r2SCAN+D3(BJ) gives digallium pentatelluride (Ga2Te5) in Cmc2_1, No. 36 an E_f of -0.3 eV atom⁻¹.
r2SCAN meta-GGA predicts that GaIn6NAs6 in R3m, No. 160 has a density of 5.555 g/cm3, an average nearest-neighbor distance of 2.518 angstrom, a unit cell dimension a of 4.197 angstrom, a lattice parameter c of 71.84 angstrom and an average nearest-neighbor distance at the 4-coordinate N site of 2.384 angstrom.
SG4 gives InZrHf2C in P4/mmm, No. 123 (fixed Hf2TiInC cell) (remark: without LO-TO splitting) a maximum zone-center phonon frequency (no LO-TO splitting) of 813 1/cm.
r2SCAN meta-GGA predicts that NiFe2Mn2 in I4mm, No. 107 (uniaxial strain ∥ [001]: +0.5%) has an electronic density of states near the Fermi level (within about 0.2 eV) of 0.594 states/eV per atom, a spin polarisation in the vicinity of the Fermi level of -52.25 %, a highest spin magnetic moment among all atomic sites of 3.849 Bohr magnetons, a total energy per atom referenced to zero strain of 0.227 meV/atom and a stress along the uniaxial loading direction (positive for tension) of 0.581 GPa.
HSE06 hybrid DFT gives trigonal silver(I) dicyanamide in P3_121, No. 152 (sheared by +4.5% between the [0001] and [11-20] axes) a theoretical minimum vertical band gap of 4.614 eV.
r2SCAN meta-GGA predicts that MnZnO2 in P-4m2 has a net magnetic moment μ of 1.2 μ_B/atom.
evGW0@r2SCAN predicts that ilmenite-type zinc metagermanate in R-3, No. 148 has a theoretical minimum vertical band gap of 5.286 eV.
DD-RSH-CAM predicts that carbon (C) in Fd-3m, No. 227 has a theoretical band gap Eg of 5.6 eV. Experimentally, it has a band gap of 5.3 eV (diamond, 300 K).
HSE06 hybrid DFT predicts that tricalcium dinitride (Ca3N2) in P6_3/mmc, No. 194 has a theoretical band gap Eg of 1.6 eV. Experiment gives Ca3N2 (α, anti-bixbyite, Ia-3) a band gap of 1.55 eV.
r2SCAN meta-GGA predicts that D1a Ni4Mo has an electronic density of states near the Fermi level (within about 0.2 eV) of 0.983 states/eV per atom.
OFR2 gives Zr2S in P63/mmc (+1.5% uniaxial strain along [0001]) an electronic density of states near the Fermi level (within about 0.2 eV) of 0.474 states/eV per atom, a total energy per atom referenced to zero strain of 3.020 meV/atom and a stress along the uniaxial loading direction (positive for tension) of 3.153 GPa.
r2SCAN meta-GGA gives Rb3OI in Pm-3m a direction-averaged hole mass mh (harmonic mean) of 1.176 m0.